First-principles data

- SnMg2S3 (Immm), (010) slab, 8.2 Å film: SevenNet-l3i5 (machine-learned potential) specific surface energy 0.20 J/m^2
- ordered Mg0.75Zn0.25Se (P-43m): PBE bulk elastic modulus 48 GPa
- MoWSTe3 (C2/m): rVV10 volume per atom 24.6 Å³ per atom
- NbTiN2 (P3m1): PET-MAD-S 1.6 (machine-learned potential) enthalpy of formation -1.29 eV/atom